1. B1 YS(001) slab, 21.8 Å film: LDA (remark: doubtful: it includes the strain energy of another functional's geometry) E_surf 0.85 J/m²